Calculations on neutral H at an interstitial site in La2Ir (space group P-3m1, #164) (27-atom host supercell, La-rich regime) with r²SCAN+D3(BJ) yield a ΔEf of -0.82 eV.
Calculations on a neutral missing S atom (site 1 of 3) in a sheet of Nb2RhS6 (45-atom supercell, referenced to the pure elements) with DFT (r2SCAN) yield a ΔEf of 1.87 eV.
With DFT (PBEsol), we obtain for a neutral Al-on-P antisite (site 3 of 7) in In4Ga2AlP7 (space group Cm) (42-atom cell, from the pure elements) (remark: doubtful) a ΔEf of 2.81 eV.
Calculations on a neutral Ga-on-Zn antisite in Ca2LaZn2Ga2 (space group R-3m, #166) (28-atom supercell, referenced to the pure elements) with hybrid DFT (HSE06) (remark: doubtful: it includes the strain energy of another functional's geometry) yield a ΔEf of -0.42 eV.
With DFT (LDA), we obtain for a neutral F interstitial in Al5P4As (space group Cm) (50-atom cell, from the pure elements) (remark: doubtful: it includes the strain energy of another functional's geometry) a ΔEf of -2.56 eV.
Calculations on a neutral missing Te atom (site 1 of 4) in Ga8Te4Se3S (space group P1, #1) (32-atom supercell, referenced to the pure elements) with r²SCAN+D3(BJ) yield a ΔEf of 2.46 eV.
With DFT (PBEsol), we obtain for a neutral Pd vacancy (next to 4 Ag and 8 Pd) in Pd6AuAg (space group P4/mmm) (32-atom cell, from the pure elements) a ΔEf of 1.40 eV.
Calculations on a neutral Te interstitial in Sc7As2Te2 (space group Imm2) (33-atom cell, from the pure elements) with PET-OMAD-S (machine-learned potential) yield a ΔEf of 0.21 eV.